DFT results

Q: What does vdW-DF3-opt2 give for V(Hf) (q = 0) in ordered Hf0.5Ti1.5P in No. 107 (30-atom supercell)?
A: The N(E) within ~0.4 eV of E_F is 0.720 states/eV per atom.

Q: What does MS-B86bl give for Ba2ThCu2Se5 in C2/m?
A: The harmonic average of the effective mass of holes over crystal directions is 0.574 m_0.

Q: What does DFT (r2SCAN) give for Cr2CoC in No. 62 (remark: doubtful: it includes the strain energy of another functional's geometry)?
A: The formation energy per atom is 0.14 eV atom⁻¹.

Task: estimate the PET-MAD-S 1.6 (machine-learned potential) result for Li3Lu3SeS5 in No. 8.
Answer: average volume per atom 19.8 A^3/atom

Q: What does hybrid DFT (HSE06) give for Sc3Ga4Ge2 in No. 189?
A: The calculated E_g is 0.00 eV.

Q: What does hybrid DFT (HSE06) give for Lu(Y) (17-fold site) in Y3Ag3Ga8 in No. 12 (1 in every 6 substituted)?
A: The substitution energy E_sub is 0.36 eV.

Task: estimate the r2SCAN+SOC result for La2Sc2Ge2N in No. 139 (remark: doubtful: it includes the strain energy of another functional's geometry).
Answer: formation energy per atom -1.34 eV atom⁻¹

Task: estimate the DFT (PBEsol) result for Ca2AgSbS4 in No. 10.
Answer: average volume per atom 21.6 A^3/atom